First-principles data

Compound  Symmetry  Case  Functional  Remark  Result  expt.
wurtzite CdS  P63mc  -  LDA  -  hole mass (harmonic mean over directions) 0.297 m_e  hole mass = 0.8 m_e (density-of-states)
Ba2SmCu3O7  Pmmm  -3% biaxial strain in the (001) plane, other dimensions held  PET-OMat-S (machine-learned potential)  -  energy relative to the unstrained cell 27.62 meV/atom; mean in-plane stress, positive in tension -11.45 GPa  -
Co6Sn4C  P63/mmc  -  PBE  -  largest spin moment on one atom 0.000 μB  -
Co5Pd3  Pm  +0.5% biaxial strain in the (100) plane  PBEsol  -  lattice constant a 4.483 Å; lattice constant b 2.614 Å; lattice constant c 8.342 Å; density 10.43 g/cm³; mean distance to the nearest neighbour 2.470 Å; shortest distance from Pd to its first shell of neighbours 2.533 Å  -
ordered InP0.2As0.8  R3m, no. 160  -  PBEsol  -  density 5.429 g/cm³; mean distance to the nearest neighbour 2.609 Å; lattice constant a 4.280 Å; lattice constant c 52.34 Å; mean distance from the In site to its 4 nearest neighbours 2.620 Å  -
CaHgPbSe3  P-6, no. 174  -  PBE0@PBE  -  calculated smallest direct gap 1.593 eV  -
Ba2LaNbO6  C2/m, no. 12  -  HSE03  -  calculated smallest direct gap 4.422 eV  -
tetragonal SrC2  -  uniaxial strain ε = +2% along [001]  PBE  -  calculated band gap 1.70 eV  -
ε-Ag3Sn  Pmmn  +1.6% biaxial strain in the (010) plane  CHGNet 0.3.0 (machine-learned potential)  -  energy relative to the unstrained cell 1.839 meV/atom; mean in-plane stress, positive in tension 0.971 GPa  -
VFe6Co5  Cmmm, no. 65  -  WC  doubtful  magnetic moment 1.93 μB per atom  -
TiTaRuCo  P4mm, no. 99  +2% biaxial strain parallel to (110)  PBE  -  strain normal to the (110) plane -1.897 %  -
Cd2LaTaN4  I-4m2, no. 119  P = 12 GPa  PBEsol  -  density of states within about 0.2 eV of the Fermi level 0.070 states/eV per atom  -